Computed values

| compound | space group | system | theory | E_form [eV/atom] |
|---|---|---|---|---|
| InIr₃S₆ | Pc | spin-paired calculation | r2SCAN+rVV10 | -0.52 |
| W₇Se₆S₈ | P-62c | - | r2SCAN+rVV10 | -0.77 |
| Ga₂Al₃SeI₉ | P1 | - | r²SCAN | -0.69 |
| BaPbZrPoO₆ | C2/c | - | HSE | -2.12 |
| Ti₆CoBi₂ | P-62m | - | GGA-PBEsol | -0.26 |
| Sc2TiC3 | P-3m1 | - | r²SCAN | -0.50 |
| Y₂HPO₂ | Cmcm | - | r2SCAN+D4 | -2.56 |
| TiMoRuTe | P4/nmm | - | r²SCAN | -0.13 |
| C₁₀H₁₇ | P-1 | - | r2SCAN+rVV10 | -0.12 |
| MoO₂F | P3₁21 | - | r2SCAN+rVV10 | -2.38 |
| Re₆RuOs | P-3m1 | - | r²SCAN | -0.06 |
| Li₂Sr₅Ca₁₀Si₄S₁₈ | R-3m | - | r2SCAN+rVV10 | -2.06 |
| K2US4 | I4/mmm | - | r²SCAN | -1.48 |
| Pd₃Se₄ | C2/m | - | LDA | -0.33 |
| (OF₂)(CF₄) | Cmc2₁ | - | HSE06+D3 | -1.24 |
| HfTi2Nb4Mo | R3m | - | r²SCAN | 0.02 |
| Cu₃AgP₈ | P2₁/c | - | r²SCAN | -0.13 |
| Ti₃W₂ReSi₁₂ | P6₄22 | - | r²SCAN | -0.42 |
| LiMgAlF₆ | P312 | - | r²SCAN | -3.71 |
| CsPbO2 | C2 | - | r²SCAN | -1.12 |
| Ge₅S₁₈ | P2 | - | optB86b-vdW | -0.19 |
| GaTiS₂ | P6₃/mmc | - | r²SCAN | -1.04 |
| SrScS2 | R-3m | - | r²SCAN | -2.21 |
| MgIn₅Ga | Pbcm | - | r²SCAN | -0.01 |
| PbSn₂PoTe₂ | Pnma | - | r2SCAN+rVV10 | -0.27 |
| K2NaAu2 | P42/mnm | - | r²SCAN | -0.27 |
| Be₃Nb₂N₄ | P-3m1 | - | r²SCAN | -1.24 |
| MnCoGa₂ | Pnma | - | r²SCAN | -0.14 |
| NaNiAl₄As₂ | R-3m | - | r²SCAN | -0.60 |
| Nb₂MoB₂C₂ | R-3m | - | rev-vdW-DF2 | -0.45 |
| TlAlGeO₄ | Pna2₁ | - | HSE | -2.04 |
| CaNd2B15H2 | I4/mmm | - | r²SCAN | -0.51 |